* wurtzite zinc monoxide, interstitial Cu, charge state +1: r2SCAN + T-matrix (remark: not checked against measurements; the defect's scattering is probably a little low; a charged defect's resonance can depend on the cell's size) first (lowest) phonon-scattering resonance frequency, from phase shifts, whether sharp or broad 1.6 THz
* rhombohedral IGZO (ZnInGaO$_4$) [No. 160], Zn vacancy, ordered model, q = -2: HSE06 (partly with r2SCAN force constants) + T-matrix (remark: not checked against measurements; the defect's scattering is probably a little low; a charged defect's resonance can depend on the cell's size; the real, disordered material conducts heat much less well; a lower structure may have been missed; this charge state may not be the stable one) first (lowest) phonon-scattering resonance frequency, from phase shifts, whether sharp or broad 2.6 THz
* 3C-SiC [F-43m], vacancy on C's site, charge +2: HSE06 (partly with r2SCAN force constants) + T-matrix (remark: not checked against measurements; the defect's scattering is probably a little low; a charged defect's resonance can depend on the cell's size; from a small supercell, whose images affect the defect strongly; a lower structure may have been missed; this charge state may not be the stable one) first (lowest) phonon-scattering resonance frequency, from phase shifts, whether sharp or broad 5.7 THz
* wurtzite aluminium nitride, substitutional H impurity at the N site, q = -2, H displaced from the lattice site on relaxation, similar to a vacancy–interstitial complex: r2SCAN + T-matrix (remark: not checked against measurements; the defect's scattering is probably a little low; a charged defect's resonance can depend on the cell's size; its structure depends on the supercell's size) first (lowest) phonon-scattering resonance frequency, from phase shifts, whether sharp or broad 4.6 THz
* MgO [Fm-3m], Au on Mg's site, charge -1: HSE06 (partly with r2SCAN force constants) + T-matrix (remark: not checked against measurements; the defect's scattering is probably a little low; a charged defect's resonance can depend on the cell's size) first (lowest) phonon-scattering resonance frequency, from phase shifts, whether sharp or broad 1.8 THz
* rutile tin(IV) oxide [No. 136], substitutional Cu impurity at the Sn site, charge state -1, 2 unpaired electrons: r2SCAN + T-matrix (remark: not checked against measurements; the defect's scattering is probably a little low; a charged defect's resonance can depend on the cell's size; leaves out scattering by the defect's spin or reorientation) first (lowest) phonon-scattering resonance frequency, from phase shifts, whether sharp or broad 4.5 THz
* β-Si3N4 [P63/m], interstitial Li, charge +1: r2SCAN + T-matrix (remark: not checked against measurements; the defect's scattering is probably a little low; a charged defect's resonance can depend on the cell's size; this method makes the pure crystal's conductivity far too high; rough, as an atom is too loosely held to be harmonic) first (lowest) phonon-scattering resonance frequency, from phase shifts, whether sharp or broad 3.2 THz